Calculated properties

r2SCAN shifted to the HSE06 gap predicts that Ca2ThNpN4 (P2/m, monoclinic) has a refractive index for 589 nm light polarised at an angle of 3° to the a-axis of 2.69, a refractive index at 589 nm nearly normal to the ab plane of 2.86 and a real part of the refractive index for E ∥ b at 589 nm of 3.19. DFT (r2SCAN) predicts that U3Ga5 (Cmcm) has a maximum spin moment within an atomic sphere of 2.47 μ_B and a total energy of the lowest non-AM ordering minus that of the lowest AM ordering of -51 meV per magnetic atom. DFT (r2SCAN) gives PdCu (R-3m, rhombohedral) a reflectance at 450 nm of 58 %, a reflectance at 550 nm of 64 %, a reflectance at 633 nm of 66 % and a reflectance at 650 nm of 67 %. DFT (r2SCAN) predicts that Sc5Pd6Al (Immm, orthorhombic) has a CIELAB lightness L* of 69, a CIELAB a* (+ red, − green) of 8, a b* coordinate in CIELAB colour space of 16 and a CIELAB chroma C* of 18.